{"compound": "CH2CHCH* + O* → CH2CHC* + OH* step on the (0001) surface of Ru", "method": "rev-vdW-DF2", "transition-state C–H bond length for the bond being broken [Å]": 1.50, "d(H–O) at the transition state for the incipient bond [Å]": 1.26, "absolute value of the transition-state imaginary frequency, frozen slab [cm-1]": 1582, "transition-state net Bader charge of the adsorbate [e]": -1.25, "zero-point energy contribution to the forward activation barrier [eV]": -0.12}